silver metaborate(001) (#15), slab thickness = 7.6 Å
functional: HSE12
calculated smallest valence-to-conduction band gap at the same k-point: 4.232 eV

MgHg$_2$Zn$_2$Te$_5$(100) (#119), slab thickness = 4.5 Å
functional: PBEsol+D3
calculated smallest valence-to-conduction band gap at the same k-point: 1.908 eV